DFT results

According to r²SCAN+rVV10, C₈H₈Cu₂N₈ in P2₁/c, monoclinic has an elastic modulus c46 of -0.9 GPa. At the DFT (r2SCAN) level, MgHfZr2C in P4/mmm shows an interband ε_2 at 3 eV of 13 and an interband ε_2 at 5 eV of 6.8. At the DFT (r2SCAN) level, Sc2Pd6Ga in R-3m shows a volume-normalised absorption cross-section of a small spherical particle in water over 400–700 nm of 13 μm²/μm³ and a volume-normalised absorption cross-section of a small spherical particle in water over 700–1350 nm of 4.9 μm²/μm³. According to r²SCAN+rVV10, C4H16Cl4CuN6 in C2/c has a mean net atomic charge of Cu from Bader analysis of 0.96 e, a mean net atomic charge of C from Bader analysis of 1.08 e, a mean net atomic charge of N from Bader analysis of -1.31 e, a mean net atomic charge of H from Bader analysis of 0.32 e and a mean net atomic charge of Cl from Bader analysis of -0.64 e. At the DFT (r2SCAN) level, V₂W₅Mo₅ in C2/m, monoclinic shows a mean V Bader volume of 10.4 Å^3, a mean W Bader volume of 17.2 Å^3 and a mean Mo Bader volume of 15.4 Å^3. At the r²SCAN+rVV10 level, Cs3RbTl2H6 in P-3m1 shows a first-neighbor distance r(Tl–H) of 2.01 Å, a first-neighbor distance r(Rb–H) of 2.73 Å and a first-neighbor distance r(Cs–H) of 3.28 Å. According to DFT (r2SCAN), filled skutterudite PrOs₄As₁₂ has a Re(ε) at 633 nm of 17 and an imaginary permittivity ε″ at 633 nm of 13. At the DFT (r2SCAN) level, Ba3AgRu2O9 in P-3m1 shows a first-neighbor distance r(Ru–O) of 1.87 Å, a first-neighbor distance r(Ag–O) of 2.27 Å and a first-neighbor distance r(Ba–O) of 2.84 Å. According to DFT (r2SCAN), Li₃Ac₂InPb₄ in P4̄m2, tetragonal has a cell volume per atom of 26.9 Å3/atom. According to DFT (r2SCAN), Pt₃Ag₇ in Amm2, orthorhombic has a g(E_F) of 0.29 per eV per atom. At the DFT (r2SCAN) level, VCoPt₂ in P4/mmm, tetragonal shows a density of states at the Fermi energy including spin-orbit interaction of 0.70 per eV per atom and an atomisation energy per atom including spin-orbit effects of 5.31 eV atom⁻¹. At the DFT (r2SCAN) level, Co₂PdPt in P4/nmm, tetragonal shows a density of states at the Fermi energy including spin-orbit interaction of 0.71 per eV per atom. At the DFT (r2SCAN) level, RbCoPaS₃ in Cmcm, orthorhombic shows a spin polarisation of the current of -100 %. According to DFT (r2SCAN), RbSbF₆ in R3̄, rhombohedral has an electron effective mass in the ab plane of 0.86 m_0 and an electron effective mass along the c axis of 0.89 m_0. At the DFT (r2SCAN) level, SrIrIn₆ in Pmma, orthorhombic shows a 5d-projected electron count per Ir site in the occupied bands of 8.1, a DOS-weighted average of E − E_F over occupied Ir 5d states of -3.04 eV, a 5s-projected electron count per In site in the occupied bands of 1.1, a DOS-weighted average of E − E_F over occupied In 5s states of -5.70 eV, a 5p-projected electron count per In site in the occupied bands of 2.1 and a DOS-weighted average of E − E_F over occupied In 5p states of -3.37 eV. According to r²SCAN+rVV10, TiMo2Se2S4 in P3m1 has a cell volume per atom of 19.8 Å3/atom. According to DFT (r2SCAN), RhGe₄ in P3₁21, trigonal has a shear modulus μ of 54.4 GPa, a modulus of elasticity of 140 GPa, a negative ratio of transverse to axial strain of 0.29, a ρ of 7.49 g/cm³, a bulk modulus of 109 GPa and a Ranganathan–Ostoja-Starzewski anisotropy index of 0.29. Experiment gives it a density of 7.5 g/cm³ (experimental, not X-ray). According to r²SCAN+U, Li₆CrO₅Br in I4̄m2, tetragonal has a ΔE_f of -2.07 eV atom⁻¹. According to DFT (r2SCAN), Na₂Mg₃F₈ in C2/m, monoclinic has a calculated VBM–CBM gap of 7.62 eV. At the r²SCAN+rVV10 level, C₁₅H₁₉AuClN₃O in P2₁, monoclinic shows a 2p-projected electron count per C site in the occupied bands of 2.9, a barycentre of the filled part of the C 2p band referenced to the valence band edge E_v of -4.46 eV, a 2p-projected electron count per O site in the occupied bands of 4.6, a barycentre of the filled part of the O 2p band referenced to the valence band edge E_v of -3.23 eV, a 3p-projected electron count per Cl site in the occupied bands of 5.6 and a barycentre of the filled part of the Cl 3p band referenced to the valence band edge E_v of -1.70 eV. At the r²SCAN+rVV10 level, NaSnP in P63mc shows a cell volume per atom of 25.1 Å3/atom. According to hybrid DFT (HSE06), MnPO₃F·2H₂O in P1̄, triclinic has a calculated direct gap E_g^dir of 5.38 eV. According to DFT (r2SCAN), In₃Al in R3̄m, rhombohedral has a ΔE_f of 0.12 eV atom⁻¹. At the DFT (r2SCAN) level, VWRh2 in P4/mmm shows an unscreened plasma frequency of 7.17 eV, a v_F,rms of 5.91 ×10⁵ m/s, a resistivity–mean free path product (ρλ) of 6.08 ×10⁻¹⁶ Ω m², a ħω_p,min of 7.14 eV, a maximum plasma energy ħω_p of 7.23 eV and a product of bulk resistivity and mean free path (ρ_0λ) along the optimal axis of 5.86 ×10⁻¹⁶ Ω m².